Computed values

PBEsol run on Mg2C3 (C2/m), +3% biaxial strain in the (100) plane, other dimensions held finished: strain energy per atom = 13.35 meV per atom, mean biaxial stress (tension positive) = 6.149 GPa
HSE06 run on Cs2MgS4Si (I-42m) finished: lowest zone-center optical phonon frequency (negative if imaginary) = 17.27 cm-1
PBEsol run on Cd2Co2Ge (P-3m1) (remark: without LO-TO splitting) finished: top zone-centre optical mode = 267 cm-1
r2SCAN run on Ge3HfN8Si2 (C2/m) finished: average distance from Si to its 6 nearest neighbors = 1.937 Å, average distance from Hf to its 6 nearest neighbors = 2.101 Å
vdW-DF-cx run on ClPbTeTl (R3m) finished: ΔEf = -0.67 eV atom⁻¹
LDA+SOC run on RuCu2Ag (F-43m) finished: N(E) within ~0.2 eV of EF = 1.263 states/eV per atom, maximum site-projected spin moment = 1.000 Bohr magnetons, maximum absolute local orbital moment = 0.063 Bohr magnetons
WC run on Co2P2Zr (P-3m1), at 4.5 gigapascals finished: lowest zone-center optical phonon frequency (negative if imaginary) = 174.9 cm-1
PBEsol run on orthorhombic lanthanum indate, ε_[100] = -2.25%, uniaxial finished: strain energy per atom = 3.319 meV per atom, uniaxial stress (+ tensile, − compressive) = -3.334 GPa
LAK run on Co5Pd (P-3m1), at 15 gigapascals finished: magnetization M = 1.60 μ_B/atom
HSE06 run on Pb3SeSn2Te4 (I4mm), ε_[100] = +1.2%, uniaxial finished: theoretical band gap = 0.42 eV
PBEsol run on PdNiIn2 (P4/mmm) finished: bulk modulus K = 139 GPa
PET-MAD-S 1.6 (machine-learned potential) run on La2RbSe4Tl (P-6m2) finished: volume per atom = 33.3 Å³/atom
PBEsol run on MgCrO4 (magnesium chromate) (Cmcm) finished: Debye temperature ΘD from the average sound velocity = 532.1 K
PBEsol run on LuO4Sc (Cm) finished: volume per atom = 11.2 Å³/atom
PBEsol run on Co4Ge3SiV4 (P-43m), at 8 gigapascals finished: volume per atom = 12.8 Å³/atom
SevenNet-l3i5 (machine-learned potential) run on FeIr2Rh (I-4m2), at 4 gigapascals (remark: without LO-TO splitting) finished: top zone-centre optical mode = 184 cm-1